wurtzite AlN (P63mc), Hf on Al's site next to Hf on Al's site, charge 0, spin 1, about Cs symmetry, nucleus: N with 3 Al at 1.84 to 1.88 Å and 1 Hf at 2.05 Å, 2.05 Å from the atom with the most spin, mean of 2 alike
functional: PBEsol on HSE06 geometries
remark: the ground state is unsure
isotropic part of the nitrogen-14 hyperfine tensor: 4.62 MHz
axial part b of the ¹⁴N hyperfine interaction (A∥ = a_iso + 2b): 0.92 MHz
quadrupolar coupling constant C_Q for nitrogen-14: -1.05 MHz
∫(ρ↑ − ρ↓) dV over the atom's Voronoi cell: 0.063 electrons